adsorbate-free Mo (110) facet, surface Mo atom (bonded to 10 Mo, and to Cl of the adsorbate; level with the adsorbate-free surface's top heavy atom; one of 2 alike) beside intact adsorbed AlCl3, adsorption density 0.89 nm⁻²
functional: PBEsol ΔSCF on r2SCAN+rVV10 geometries
remark: its lab check passed, but had no case like this; at best metastable, as a reacted form is lower
core-level Mo 3d5/2 binding energy (from the Fermi level, calibrated to one measured line): 227.74 eV
core-level Mo 3d5/2 binding-energy shift (relative to the substrate's own line): -0.15 eV